Relaxed structures from a DFT study of Zn2SnO4 (P4122) with W on 6.25% of the Sn sites (7.7×10²⁰ cm⁻³); periodic array of neutral dopants, at the undoped r2SCAN lattice

They can include metastable forms, forms that only their symmetry keeps from distorting, and reference structures, such as a clean host or a free molecule. Many lattices were held, and may come from another functional.

A doped cell at another concentration (32 O, 7 Sn, 1 W and 16 Zn atoms, net moment 1.9 μB), relaxed in r2SCAN on the undoped crystal's lattice:
56
Lattice="6.133 6.133 0 -6.133 6.133 0 0 6.133 8.6148" pbc="T T T"
O -1.621 6.213 0.041
Zn -0.004 7.516 0.004
W -3.069 7.566 0
Sn 3.064 7.567 0.001
O -1.578 2.937 0.081
O 4.569 6.194 0.056
O -1.644 9.059 0.085
Zn 1.556 4.575 1.078
Zn 1.554 10.711 1.089
O -0.051 1.57 2.08
O -2.91 7.687 2.083
O -0.058 7.698 2.074
O 3.209 7.711 2.069
Sn -1.431 3.069 2.153
O -2.928 4.559 2.237
O -0.067 4.577 2.197
Zn -1.394 6.144 2.17
Sn -1.443 9.197 2.161
O -2.935 10.692 2.241
O -0.066 10.702 2.203
Zn -1.38 12.269 2.158
Zn -4.564 7.689 3.219
Zn 1.554 7.69 3.22
O -1.576 9.34 4.234
O 4.558 9.337 4.224
Zn -0.002 4.747 4.308
O -1.561 6.073 4.267
O 1.558 6.073 4.349
Sn -3.07 10.835 4.308
Sn 3.066 10.837 4.308
Zn -0.002 10.883 4.308
O -1.565 12.208 4.254
O -4.563 9.337 4.392
O 1.571 9.34 4.381
O 1.56 12.209 4.362
Zn -1.559 7.689 5.395
Zn -1.572 13.821 5.395
Zn 1.391 6.144 6.446
O -6.071 10.71 6.419
O -3.21 10.692 6.38
O 0.062 10.702 6.413
O 2.929 10.693 6.375
O 0.053 7.698 6.541
O 2.906 7.688 6.533
Sn 1.438 9.196 6.454
Zn 1.375 12.269 6.459
O 0.045 13.836 6.537
O 2.919 13.845 6.547
Sn 1.426 15.335 6.464
Zn -1.56 10.71 7.527
Zn 4.57 10.71 7.537
O 1.637 9.058 8.531
O 1.573 15.202 8.536
Zn 0 7.515 8.613
O -4.518 12.346 8.574
O 1.559 12.327 8.561

A doped cell (64 O, 15 Sn, 1 W and 32 Zn atoms, net moment 1 μB), relaxed in r2SCAN on the undoped crystal's lattice:
112
Lattice="6.133 6.133 8.6148 6.133 -6.133 -8.6148 -6.133 6.133 -8.6148" pbc="T T T"
Zn 1.531 1.56 -13.988
Sn 3.068 -1.432 -12.91
O 1.564 -0.057 -12.872
O 2.925 -1.574 -10.845
Zn 1.374 0.001 -10.767
Sn 1.43 3.063 -10.769
O 0.053 1.564 -10.715
O 2.924 1.574 -10.688
Zn 4.567 -1.551 -9.683
Zn -1.566 4.52 -9.739
Zn 4.57 4.568 -9.688
O 1.564 0.058 -8.673
O 1.573 2.925 -8.697
Zn 6.123 -4.743 -8.609
O 4.569 0.058 -8.556
Zn 0.002 1.375 -8.618
Sn 3.066 1.431 -8.615
Zn 6.131 1.375 -8.612
O 4.563 -3.21 -8.537
O -1.58 2.933 -8.534
O 4.56 2.925 -8.532
Zn 1.566 -1.551 -7.547
Zn 1.563 4.568 -7.541
O 6.078 -4.573 -6.545
Sn 4.697 -3.067 -6.463
Zn 4.759 0.001 -6.463
O -0.053 1.565 -6.519
O 3.209 1.574 -6.542
O 6.08 1.564 -6.515
Sn -1.423 3.065 -6.459
Sn 4.703 3.063 -6.46
Zn 4.745 6.129 -6.461
O 3.208 -1.574 -6.385
O 6.077 -1.57 -6.41
O -2.904 4.582 -6.376
O -0.061 4.579 -6.417
O 3.207 4.557 -6.381
O 6.077 4.571 -6.406
Zn -1.375 6.127 -6.426
Zn 1.563 1.563 -5.395
Zn 7.693 1.555 -5.383
Zn 1.545 7.688 -5.394
O 4.555 -2.927 -4.391
O 4.569 -0.057 -4.358
O -1.564 3.208 -4.381
O 4.558 3.208 -4.386
O -1.568 6.085 -4.361
O 4.569 6.077 -4.367
Sn 3.065 -1.432 -4.319
Zn 6.136 -1.378 -4.313
Sn 9.202 -1.426 -4.302
O 1.568 -0.048 -4.253
Zn -0.003 4.748 -4.298
Sn 3.064 4.707 -4.313
Zn 6.13 4.755 -4.302
O 1.552 6.075 -4.259
O 7.708 -2.925 -4.228
O 7.697 -0.056 -4.248
O 1.58 3.198 -4.214
O 7.711 3.206 -4.224
Zn -1.545 1.555 -3.22
Zn 4.602 1.56 -3.241
Zn -1.563 7.696 -3.219
Zn 4.573 7.688 -3.232
O 2.904 -1.551 -2.239
O 6.189 -1.562 -2.209
O 9.058 -1.576 -2.233
Zn 1.375 -0.006 -2.189
Zn 7.521 -0.004 -2.154
Sn 7.569 3.066 -2.151
O 0.056 4.564 -2.194
O 2.925 4.565 -2.237
O 6.188 4.563 -2.205
Zn 1.373 6.141 -2.157
Sn 1.424 9.198 -2.156
O 0.097 1.548 -2.056
O 6.188 1.56 -2.069
O 9.068 1.574 -2.07
Sn 1.44 3.082 -2.147
O 0.053 7.698 -2.095
O 2.925 7.717 -2.073
O 2.987 1.613 -1.995
Zn 4.572 4.585 -1.086
O 7.685 0.057 -0.053
O 1.665 2.903 -0.068
O 7.703 2.923 -0.078
O 1.564 6.187 -0.058
O 1.58 9.066 -0.081
O 1.681 0.073 0.011
O 4.452 0.073 -0.011
W 3.066 1.4 0
Zn 6.142 1.39 -0.005
Sn 9.199 1.425 0
Sn 3.066 7.561 0
O 10.714 0.057 0.053
O 4.468 2.903 0.068
O 4.569 6.187 0.058
Zn 1.561 4.585 1.086
Zn 1.566 10.653 1.125
O 3.146 1.613 1.995
O 6.036 1.548 2.056
O 9.331 1.574 2.07
Sn 4.693 3.082 2.147
O 3.208 7.717 2.073
O 3.208 4.565 2.237
O 6.076 4.564 2.194
Zn 4.76 6.141 2.157
O 4.553 3.198 4.214
Zn 6.136 4.748 4.298
O 4.581 6.075 4.259
O 7.697 3.208 4.381
O 6.194 4.579 6.417
